C12H16CaK2N12O16 in C2/m by hybrid DFT (HSE06) → theoretical minimum direct band gap 6.26 eV, theoretical band gap with SOC 6.19 eV
Dy₃TmS₆ in R-3 by r2SCAN+rVV10 → in-plane electron effective mass m*_ab 2.6 m_0, electron mass parallel to the c-axis 0.99 m_0